Calculated properties

formula; space group; system; theory; remark; result; experiment
Si₂GeSn; R3m; +1.6% strain applied along the [11̄00] axis; DFT-PBEsol; -; cell volume per atom 24.4 Å³/atom; -
Hg₂MnAlO₅; Ima2; -; DFT (r2SCAN); -; largest local spin magnetic moment μ_spin 3.840 μ_B; -
ZnGeO₂; Cm; -; DFT (LDA); -; cell volume per atom 11.9 Å³/atom; -
In2NAs; P3m1; -; PBE+D3; -; cell volume per atom 22.1 Å³/atom; -
SrBi₂O₆; P3̄1m; -1.5% strain applied along the [0001] axis; MACE-MPA-0 (machine-learned potential); -; lowest Γ-point phonon frequency excluding acoustic modes (imaginary reported as negative) 78.81 1/cm; -
Ga₂AsBi; P3m1; -; MACE-MPA-0 (machine-learned potential); -; lowest Γ-point phonon frequency excluding acoustic modes (imaginary reported as negative) 39.28 1/cm; -
AlBN₂; Pmc2₁; +3% strain applied along the [100] axis; DFT-PBE; doubtful; directionally averaged hole effective mass (harmonic mean) 1.104 m_0; -
SiGe₃O₈; Immm; at p = 3 GPa; DFT-PBE; -; computed E_g (direct) 2.436 eV; -
open-framework silicon (Si24); -; ε_biax = +3% in the (100) plane; GFN1-xTB (tight binding); -; "directionally averaged hole effective mass (harmonic mean) 0.460 m_0; E_strained − E_unstrained 19.02 meV atom⁻¹; mean in-plane stress σ_∥ (positive = tensile) 3.988 GPa"; unstrained Si (diamond, Fd-3m): hole mass = 0.5 m_e (298 K)
TaNbSe₅; Cmcm; -; DFT (r2SCAN); -; longest Nb–neighbour distance in the first coordination sphere 2.486 Å; -
In2Al2P3Sb; Pm; -; r2SCAN+rVV10; -; lowest Γ-point phonon frequency excluding acoustic modes (imaginary reported as negative) 22.19 1/cm; -
RbLaTiO₄; I4mm; -; r2SCAN+rVV10; doubtful: it includes the strain energy of another functional's geometry; formation energy -3.21 eV per atom; -
SnSSe; P3m1; -; SevenNet-l3i5 (machine-learned potential); doubtful: it includes the strain energy of another functional's geometry; formation energy -0.32 eV per atom; -
SrPbCrNbO₆; F4̄3m; -; DFT-PBE; -; computed bandgap energy 0.74 eV; -
TiVSiGe; Pm; ε_biax = +1.6% in the (010) plane; DFT-PBEsol; -; cell volume per atom 14.3 Å³/atom; -
TaNbSb₂; Imm2; -; DFT-PBEsol; -; cell volume per atom 20.7 Å³/atom; -
Cd₂Hg₂Cl₃I₅; Pmm2; ε_biax = +3% in the (001) plane; HSE06@PBE; -; computed E_g (direct) 2.042 eV; -
cadmium chloride; R3̄m; ε_biax = +1% in the (0001) plane; PBE+D3(BJ); -; strain component in the direction normal to (0001) -0.987 %; -
Li₅PS₄Cl₂; Amm2; +0.75% strain applied along the [010] axis; DFT (r2SCAN); -; average electron effective mass 1.18 m_0; -
NbTi; Pm3̄m; -; DFT-PBEsol; -; "density of states within about 0.2 eV of the Fermi energy 1.957 states/eV per atom; mean Fermi velocity ⟨v_F⟩ 3.921 10⁵ m/s"; -
cadmium chromium selenide; Fd3̄m; keeping the CuCr₂Se₄ lattice; DFT-PBEsol; -; total magnetic moment per atom 0.86 μ_B/atom; unstrained CdCr2Se4 (spinel, Fd-3m): saturation moment per atom = 0.771 μB (4 K)
Ge₃Si; P4̄m2; -; DFT (LDA); doubtful: the gap is so narrow that the bands may be crossed or inverted; computed bandgap energy 0.03 eV; -
InScNP; P3m1; +2.25% equibiaxial strain in (0001), other strain components zero; GW (G₀W₀@PBE); -; computed bandgap energy 1.87 eV; -
In₄S₃Se₃; R32; ε_biax = -2.4% in the (101̄0) plane; DFT-PBE; -; lowest Γ-point phonon frequency excluding acoustic modes (imaginary reported as negative) 47.22 1/cm; -